Computed values

| compound | space group | method | result |
|---|---|---|---|
| Cu2FeMg | Cm | r²SCAN | formation energy from the elements 0.0 eV/atom |
| KLaTc2O6 | Cmmm | HSE | net magnetic moment μ 0.0 μB/atom |